DFT results

Crystal & Symmetry & Case & Theory & Electron effective mass m* [m0] \\
\hline
Hf$_{2}$GeSiO$_{8}$ & #82 & - & DFT-LDA & 1.22 \\
zinc silicon nitride (ZnSiN$_{2}$) & #160 & - & PBE+D3 & 0.27 \\
Pb$_{2}$CdI$_{6}$ & #156 & - & DFT-LDA & 0.49 \\
defect chalcopyrite cadmium thioaluminate & - & at 4 GPa & GGA-PBE & 0.29 \\